reaction N2* → 2 N* on Si/Ti-terminated C54-TiSi2(131) (axes a < b < c) by optB88-vdW//rev-vdW-DF2 (remark: the same calculation in rev-vdW-DF2 missed its lab check) => activation energy from the adsorbed reactant 0.63 eV, transition-state energy referenced to the vapor-phase reactant -0.19 eV
MoF6* → MoF5* + F* on Mo(321) precovered with 10.8 H/nm², 1.11 nm² cell by rev-vdW-DF2 (remark: this method missed its lab check on clean surfaces' barriers; an adsorbed state may be short-lived; a ligand has nearly left the adsorbed molecule; further bonds break past the saddle) => activation energy from the adsorbed reactant 0.01 eV
cyclo[C(CHCH2)CH(O)CHCHCHCH]* → cyclo[C(CHCH)CH(O)CHCHCHCH]* + H* on Ru(10-15) by optB88-vdW//rev-vdW-DF2 (remark: the same calculation in rev-vdW-DF2 missed its lab check) => activation energy from the adsorbed reactant 0.91 eV
the reaction Co(CH3C(O)CHC(CH2)O)* → Co* + CH3C(O)CHC(CH2)O* on Co/Si-terminated CoSi(100) by RPBE//rev-vdW-DF2 (remark: DFT didn't follow the whole path) => activation energy from the adsorbed reactant 1.16 eV